monoclinic ordered Pb2Te2Se0.5S0.5 [P2/m]
functional: rVV10
energy of formation: -0.2 eV per atom

rhombohedral zinc gallium aluminum oxide (Zn3GaAlO6) [R3m]
functional: r2SCAN
energy of formation: -2.0 eV per atom

Y4N3 [I4/mmm]
functional: LDA
energy of formation: -1.8 eV per atom

Sn2Te5 [C2/m]
functional: WC
remark: doubtful: it includes the strain energy of another functional's geometry
energy of formation: -0.1 eV per atom

BaAg2SiTeS2Se [Cm]
functional: BLYP
remark: doubtful: this method may have relaxed the cell to another structure than the given one
energy of formation: -0.8 eV per atom

KAlF2Cl2 [P4/mmm]
functional: r2SCAN
energy of formation: -2.8 eV per atom

monoclinic lutetium tungsten nitride (LuWN3) [P21/m]
functional: PET-OMAD-S (machine-learned potential)
energy of formation: -0.9 eV per atom

trigonal MgS3Te3Zn5 [P3m1]
functional: r2SCAN
energy of formation: -0.8 eV per atom

tetragonal Mg-Pd-Cu compound Mg4PdCu [I422]
functional: r2SCAN+D3(BJ)-ATM+SOC
energy of formation: -0.3 eV per atom

Cd4S2SeTe [C2/m]
functional: PBEsol
energy of formation: -0.4 eV per atom

LiNbO3-type magnesium metasilicate
functional: PBEsol
energy of formation: -2.8 eV per atom
experiment: MgSiO3 (enstatite, Pbca): formation enthalpy = -1549 kJ/mol (298 K)

Mo4SSe5Te2 [Pm]
functional: r2SCAN+rVV10
energy of formation: -0.7 eV per atom

orthorhombic Al3BP3Sb [Pmm2]
functional: LDA
energy of formation: -0.2 eV per atom

tetragonal GaGe2Sb [I-42d]
functional: PBEsol
energy of formation: 0.0 eV per atom

rhombohedral Ba-Zn-Ni compound BaZn2Ni [R-3m]
functional: r2SCAN
energy of formation: -0.2 eV per atom

hexagonal Ag-Cu compound Ag3Cu [P63/mmc]
functional: r2SCAN
energy of formation: 0.1 eV per atom

orthorhombic Nb-Ru-Rh-Al compound NbRu3RhAl3 [Amm2]
functional: PBEsol
energy of formation: -0.7 eV per atom

monoclinic ordered CdGa0.5Al0.5 [C2/m]
functional: HSE06
energy of formation: 0.1 eV per atom

Ti2VRh9 [P-3m1]
functional: vdW-DF-C09
remark: doubtful: it includes the strain energy of another functional's geometry
energy of formation: -0.6 eV per atom

Ta2VFeCo2 [C2/m]
functional: r2SCAN
energy of formation: -0.1 eV per atom

tetragonal beryllium copper tin telluride (BeCu2SnTe4) [I-4]
functional: PBEsol
energy of formation: -0.2 eV per atom

tetragonal BrLaO2Pb [I4mm]
functional: r2SCAN
energy of formation: -2.5 eV per atom

K2TlAsI6 [R3]
functional: SevenNet-l3i5 (machine-learned potential)
energy of formation: -0.9 eV per atom

tetragonal potassium cadmium antimonide (KCd4Sb3) [P4/mmm]
functional: PBEsol+D3(BJ)
energy of formation: -0.1 eV per atom

Rh5Sb3 [Cmmm]
functional: PET-OMat-S (machine-learned potential)
energy of formation: -0.2 eV per atom

D019 InSc3
functional: r2SCAN+rVV10
energy of formation: -0.4 eV per atom

orthorhombic Ba-Pt-Ga compound Ba2Pt3Ga [Pmm2]
functional: r2SCAN
energy of formation: -0.8 eV per atom

tetragonal ordered MgS0.25Se0.5Te0.25 [P-4m2]
functional: mBEEF
energy of formation: -1.4 eV per atom

cubic rubidium calcium zinc fluoride (Rb2CaZnF6) [Fm-3m]
functional: PBEsol+D3
energy of formation: -3.1 eV per atom

TaVN2 [P321]
functional: PBEsol
energy of formation: -1.2 eV per atom

monoclinic ordered Cd0.6Hg0.4Se0.8Te0.2 [Cm]
functional: r2SCAN
energy of formation: -0.5 eV per atom

trigonal Ag-Cu-Al compound AgCu2Al2 [P3m1]
functional: HSE06
energy of formation: -0.1 eV per atom